Computed values

According to transition-state theory on r²SCAN+rVV10, the reaction HexSH → C6H13S* + H* (by S-H scission, opening one of the surface's Si-O bonds; HexSH = hexanethiol) on a-SiO2 with an OH site density of 4.1 sites/nm² (1.45 nm² cell, gas at 10 Pa) (remark: this method missed its lab check on sticking probabilities; a lower path may exist; one patch of a glass that a learned potential made; the product can fall back, so it assumes a further step that takes 1 s; the saddle covers only part of the step; the slab has a lower form; with estimated vibrations) has a log10 of the net rate per site in s⁻¹, ignoring competing reactions (150 °C) of -12.9, a log10 of the net rate per site in s⁻¹, ignoring competing reactions (250 °C) of -13.2, a log10 of the net rate per site in s⁻¹, ignoring competing reactions (350 °C) of -13.4 and a log10 of the net rate per site in s⁻¹, ignoring competing reactions (450 °C) of -13.5.
According to transition-state theory on r²SCAN+rVV10, the reaction Ru(dmbd)(CO)3 → RuC9H10O3(NH2)* (in which the surface's Si-N bond parts, with what it took from the surface in brackets; Ru(dmbd)(CO)3 = tricarbonyl(2,3-dimethylbutadiene)ruthenium) at a full inhibitor layer of acetylacetone (enol) (bound by Hacac + NH2* → C5H7O2* + NH3; 3.4 per nm²) on NH2/NH-terminated amorphous Si3N4 (4.3 NH2/nm², 4.3 NH/nm²) (1.16 nm² cell, gas at 10 Pa) (remark: not checked against measurements; from a constrained structure, not a true saddle; its edge-sharing tetrahedra may be unusually reactive; one patch of a glass that a learned potential made; other bonds change too; the final products' energy is unknown; the slab has a lower form; with estimated vibrations) has a log10 of the net rate per site in s⁻¹, ignoring competing reactions (150 °C) of -44.2, a log10 of the net rate per site in s⁻¹, ignoring competing reactions (250 °C) of -36.4 and a log10 of the net rate per site in s⁻¹, ignoring competing reactions (350 °C) of -31.1.
According to transition-state theory on r²SCAN+rVV10, the reaction Ru(C6H6)(chd) → C12H13Ru* + H* (by C-H scission; Ru(C6H6)(chd) = (benzene)(1,3-cyclohexadiene)ruthenium) at a full inhibitor layer of acetylacetone (enol) (bound by Hacac → C5H7O2* + ½ H2; 2.5 per nm²), less one molecule per cell, on bare Ru(0001) (1.57 nm² cell, gas at 10 Pa) (remark: not checked against measurements; a spectator ligand has slipped on or left its metal; assumes that the H is carried off; with estimated vibrations) has a log10 of the net rate per site in s⁻¹, ignoring competing reactions (150 °C) of 0.0, a log10 of the net rate per site in s⁻¹, ignoring competing reactions (250 °C) of -0.2 and a log10 of the net rate per site in s⁻¹, ignoring competing reactions (350 °C) of -0.4.
According to transition-state theory on optB88-vdW//r²SCAN+rVV10, the reaction Ru(tmm)(CO)3 → C7H5O3Ru* + H* (by C-H scission; Ru(tmm)(CO)3 = tricarbonyl(trimethylenemethane)ruthenium) on bare W(110) surface (1.13 nm² cell, gas at 10 Pa) (remark: r2SCAN+rVV10 missed its lab check on sticking probabilities; the adsorbed molecule has a nearly broken bond) has a log10 of the net rate per site in s⁻¹, ignoring competing reactions (150 °C) of 4.2, a log10 of the net rate per site in s⁻¹, ignoring competing reactions (250 °C) of 4.2, a log10 of the net rate per site in s⁻¹, ignoring competing reactions (350 °C) of 4.1 and a log10 of the net rate per site in s⁻¹, ignoring competing reactions (450 °C) of 4.1.
According to transition-state theory on r²SCAN+rVV10, the reaction C2H5O* + H2 → EtOH + H* at a full inhibitor layer of ethanol (bound by EtOH + OH* → C2H5O* + H2O; 5.4 per nm²) on a-Al2O3 with an OH site density of 7.2 sites/nm² (1.11 nm² cell, gas at 10 Pa) (remark: this method missed its lab check on layers' densities and losses; one patch of a glass that a learned potential made; the loss may only thin the layer; the reference surface relaxed to a lower form; the slab has a lower form) has a log10 of the net rate per site in s⁻¹, ignoring competing reactions (150 °C) of -17.8, a log10 of the net rate per site in s⁻¹, ignoring competing reactions (250 °C) of -13.0, a log10 of the net rate per site in s⁻¹, ignoring competing reactions (350 °C) of -9.8 and a log10 of the net rate per site in s⁻¹, ignoring competing reactions (450 °C) of -7.9.
At the transition-state theory on ωB97M-V//r²SCAN+rVV10 level, the reaction HfCl4 → HfCl3* + Cl* at a full inhibitor layer of 2,2,6,6-tetramethyl-3,5-heptanedione (enol) (bound by Hthd + OH* → C11H19O2* + H2O; 1.7 per nm²) on a-HfO2 with an OH site density of 6.7 sites/nm² (1.19 nm² cell, gas at 10 Pa) (remark: not checked against measurements; from a constrained structure, not a true saddle; in the adsorbed product the ligand only bridges to the surface; one patch of a glass that a learned potential made; the product can fall back, so it assumes a further step that takes 1 s; the top may be a constrained point on the way into the layer; with estimated vibrations) shows a log10 of the net rate per site in s⁻¹, ignoring competing reactions (150 °C) of -8.5, a log10 of the net rate per site in s⁻¹, ignoring competing reactions (250 °C) of -7.1 and a log10 of the net rate per site in s⁻¹, ignoring competing reactions (350 °C) of -7.4.